First-principles data

We ran r2SCAN ΔSCF on r2SCAN+rVV10 geometries on an F atom (in F5W; bonded to W; accepting an H bond from O; one of 4 alike) of the adsorbed product of the step O-H* + WF6 → O-WF5* + HF on a-InGaZnO4 (6.9 OH/nm²) (coverage 0.86 per nm²) (remark: not checked against measurements; one small patch, and a learned potential made the glass; the surface is metastable, as it has a lower form; the product may have lower forms) and found that its F 1s binding energy shift relative to F bonded to W in gas-phase WF6 is -3.43 eV, its F 1s initial-state shift vs. W-bound F in WF6(g) is -2.17 eV and its core-hole screening part of the F 1s CLS relative to F bonded to W in an isolated WF6 molecule is -1.26 eV.
When an F atom (bonded to Ta; F-Ta 1.84 Å) of intact adsorbed TaF5 on H/Si(100)-(2×1) (1 ML, one H per dimer atom) (coverage 0.85 per nm²) is calculated with HSE06 ΔSCF on r2SCAN+rVV10 geometries (remark: not checked against measurements), the F 1s core-level shift relative to F bonded to Ta in gas-phase TaF5 (heavy-atom neighbor at 1.84 Å) is -2.00 eV.
When an F atom (bonded to 2 Hf of the surface) of reacted F2 (split into 2 × F (on Hf)) on amorphous HfO2 with 6.7 OH per nm² (coverage 0.84 per nm²) is calculated with r2SCAN ΔSCF on r2SCAN+rVV10 geometries (remark: not checked against measurements; one small patch, and a learned potential made the glass; other products may be lower), the ΔE_B(F 1s) relative to F-bound F in F2 gas is -7.34 eV, the F 1s XPS shift, initial-state part (ref. F bonded to F in F2 gas) is -4.36 eV and the core-hole screening component of the F 1s XPS shift relative to F-bonded F in gaseous F2 is -2.98 eV.
We ran PBEsol ΔSCF on r2SCAN+rVV10 geometries on an F atom (bonded to Al of the surface; accepting an H bond from O) of reacted HF (split into F (on Al) and H (on O)) on bare amorphous Al2O3 substrate (coverage 0.90 per nm²) (remark: not checked against measurements; one small patch, and a learned potential made the glass; other products may be lower) and found that its F 1s binding energy shift relative to F bonded to H in gas-phase HF is -3.03 eV.